Formula	Case	Functional	Remark	Apparent activation barrier, referenced to the gas-phase reactant [eV]
the reaction (CH3)3CNH2* → CH3C(CH2)(CH3)NH2* + H* on Ru(0001) precovered with 5.9 Cl per nm²	1.02 nm² cell	r²SCAN+rVV10//rev-vdW-DF2	the same calculation in rev-vdW-DF2 missed its lab check on clean surfaces' barriers; any barrier to entering the layer is left out	-0.57